DFT results

With HSE06 on r2SCAN geometries, we obtain for a Zn atom (bonded to 5 O; 3.62 Å from the defect) at an O vacancy holding one H (charge +1; as H on metal; the missing O was bonded to 2 In and 1 Zn; nearest metals In at 2.1 Å, In at 2.1 Å, Zn at 2.3 Å, Ga at 2.9 Å and Zn at 3.1 Å) in amorphous InGaZnO4 (remark: such values missed their lab check; a learned potential made the glass; the structure isn't a minimum in HSE06) a zinc-67 quadrupolar coupling C_Q of -15.6 MHz.